r²SCAN gives SrSiV2O8 (P-3) (remark: without LO-TO splitting) a highest optical phonon frequency at Γ of 1034 cm-1.
EAM (force field) predicts that orthorhombic W3Mo2Ni (Amm2) (remark: without LO-TO splitting) has a highest optical phonon frequency at Γ of 252 cm-1.
GGA-PBEsol gives CaCoGa4 (Pmma) (remark: without LO-TO splitting) a highest optical phonon frequency at Γ of 343 cm-1.
PET-OMat-S (machine-learned potential) gives orthorhombic Pb3ZnSTe3 (Amm2) (remark: without LO-TO splitting) a highest optical phonon frequency at Γ of 202 cm-1.
PET-OMAD-S (machine-learned potential) predicts that tetragonal BaMgAgGe2 (I-4m2) (remark: without LO-TO splitting) has a highest optical phonon frequency at Γ of 244 cm-1.
GGA-PBEsol gives tetragonal Ti2Ta5 (I4/mmm) (remark: without LO-TO splitting) a highest optical phonon frequency at Γ of 221 cm-1.
MACE-MPA-0 (machine-learned potential) gives TlCrVI6 (P312) (remark: without LO-TO splitting) a highest optical phonon frequency at Γ of 206 cm-1.
rVV10 predicts that trigonal V2CS2 (P-3m1) (remark: without LO-TO splitting) has a highest optical phonon frequency at Γ of 596 cm-1.
PET-OMAD-S (machine-learned potential) gives hexagonal CaLaPd4Ga2 (P-6m2) (remark: without LO-TO splitting) a highest optical phonon frequency at Γ of 209 cm-1.
GGA-PBEsol gives tetragonal MgMn2Rh3 (P4/mmm) (remark: without LO-TO splitting) a highest optical phonon frequency at Γ of 306 cm-1.
GGA-PBEsol predicts that HfRhAs (P-62m) (remark: without LO-TO splitting) has a highest optical phonon frequency at Γ of 252 cm-1.
PET-OMAD-S (machine-learned potential) gives rhombohedral La3P2 (R-3m) (remark: without LO-TO splitting) a highest optical phonon frequency at Γ of 257 cm-1.
EAM (force field) gives orthorhombic Co5Ag3 (Imm2) (remark: without LO-TO splitting) a highest optical phonon frequency at Γ of 262 cm-1.
GGA-PBEsol gives tetragonal YRhPO (P4/nmm) (remark: without LO-TO splitting) a highest optical phonon frequency at Γ of 505 cm-1.
SevenNet-0 (machine-learned potential) predicts that orthorhombic BaTeI (Immm) (remark: without LO-TO splitting) has a highest optical phonon frequency at Γ of 156 cm-1.
GGA-PBEsol gives orthorhombic Cu2SiSe3 (Imm2) (remark: without LO-TO splitting) a highest optical phonon frequency at Γ of 414 cm-1.
GGA-PBEsol gives tetragonal ordered NbW0.5Mo0.5 (P4/mmm) (remark: without LO-TO splitting) a highest optical phonon frequency at Γ of 268 cm-1.
PET-OMAD-S (machine-learned potential) predicts that tetragonal Pb3Sn2S4Se (I4mm) (remark: without LO-TO splitting) has a highest optical phonon frequency at Γ of 208 cm-1.
MACE-MPA-0 (machine-learned potential) gives trigonal PdNiSn2 (P-3m1) (remark: without LO-TO splitting) a highest optical phonon frequency at Γ of 199 cm-1.
GGA-PBEsol gives tetragonal MnFe2Co3 (P4/mmm) (remark: without LO-TO splitting) a highest optical phonon frequency at Γ of 304 cm-1.
GGA-PBEsol gives tetragonal CaTi2Ga4 (I4/mmm) (remark: without LO-TO splitting) a highest optical phonon frequency at Γ of 272 cm-1.
GGA-PBEsol gives monoclinic Pd3Ag2Sn (P2/m) (remark: without LO-TO splitting) a highest optical phonon frequency at Γ of 207 cm-1.
EAM (force field) gives Co2Cu2Al (R-3m) (remark: without LO-TO splitting) a highest optical phonon frequency at Γ of 296 cm-1.
GGA-PBEsol gives HfRuPtSi2 (I-4m2) (remark: without LO-TO splitting) a highest optical phonon frequency at Γ of 574 cm-1.
PET-MAD-S 1.6 (machine-learned potential) predicts that Ba3Sr4 (I4/mmm) (remark: without LO-TO splitting) has a highest optical phonon frequency at Γ of 95 cm-1.
r2SCAN+D3(BJ) gives rhombohedral HfTiSnS6 (R3) (remark: without LO-TO splitting) a highest optical phonon frequency at Γ of 343 cm-1.
PET-OMAD-S (machine-learned potential) gives cubic LaYAgAl (F-43m) (remark: without LO-TO splitting) a highest optical phonon frequency at Γ of 209 cm-1.
GGA-PBEsol predicts that tetragonal HfTiCu (I4mm) (remark: without LO-TO splitting) has a highest optical phonon frequency at Γ of 246 cm-1.
MACE-MPA-0 (machine-learned potential) predicts that trigonal AlGeO3 (P-31m) (remark: without LO-TO splitting) has a highest optical phonon frequency at Γ of 713 cm-1.
GGA-PBEsol gives monoclinic CsAlTe2 (C2/c) (remark: without LO-TO splitting) a highest optical phonon frequency at Γ of 353 cm-1.
PET-OMat-S (machine-learned potential) gives Pt3Cu4 (R3m) (remark: without LO-TO splitting) a highest optical phonon frequency at Γ of 248 cm-1.
MACE-MPA-0 (machine-learned potential) predicts that RuRhCoAl3 (P3m1) (remark: without LO-TO splitting) has a highest optical phonon frequency at Γ of 337 cm-1.